Calculated properties

* FeNi2B3 (C2/m), +0.75% shear strain between [100] and [010]: PBE net magnetic moment μ 0.1 μB/atom
* WSeO₆ (P4mm): LDA mass density 5.968 g/cm3, mean distance to the closest neighbouring atom 1.725 Å, unit cell dimension a 5.073 Å, c-axis length 3.879 Å, mean distance d_avg of the 5 nearest atoms from the Se site 1.724 Å
* Nb₃WMo₃ (R3m), +3% isotropic strain within the (0001) plane: PET-OMAD-S (machine-learned potential) atomic volume 17 A^3/atom
* SrCaSn2O6 (P4/mmm): PBE (remark: doubtful: it includes the strain energy of another functional's geometry) formation energy per atom -2.1 eV/atom
* Sr3Fe2O5 (Immm), -0.5% biaxial strain in the (001) plane: HSEsol (remark: doubtful) net magnetic moment μ 0.8 μB/atom
* ordered Mg₀.₅Cd₀.₅In₂S₄ (F4̄3m): r2SCAN CBM effective mass 0.17 mₑ
* Ba2TiSnO6 (P4/mmm), +2% uniaxial strain along [100]: PET-OMAD-S+D3(BJ) (machine-learned potential) E_strain 4.239 meV atom⁻¹, axial stress under uniaxial loading (tensile positive) 5.155 GPa
* ordered In₀.₅Ga₀.₅Se (R3m), at 2 GPa: r²SCAN+D3(BJ) atomic volume 25 A^3/atom
* Tl₃Mg (P6₃/mmc), +1.5% uniaxial strain parallel to [112̄0]: PET-OMAD-S (machine-learned potential) E_strain 0.321 meV atom⁻¹, axial stress under uniaxial loading (tensile positive) 0.241 GPa
* MgSr₂TeO₆ (P4/mmm), P4/mmm configuration, 33% heteroatomic pairs: PBEsol atomic volume 13 A^3/atom
* Pb₃C₂Ge (I4̄m2): PBE atomic volume 24 A^3/atom
* In₂GaAl₃N₆ (Cm), -0.8% uniaxial strain parallel to [010]: MACE-MPA-0 (machine-learned potential) E_strain 0.599 meV atom⁻¹, axial stress under uniaxial loading (tensile positive) -1.942 GPa